{"formula": "the reaction SiOC(CH3)(CHC(CH3)(O))* → acac* + Si* on Ru(0001)", "case": "acac: acetylacetonate", "xc": "r2SCAN+rVV10//rev-vdW-DF2", "remark": "not checked against measurements", "ΔE_rxn (species adsorbed separately) [eV]": -0.15}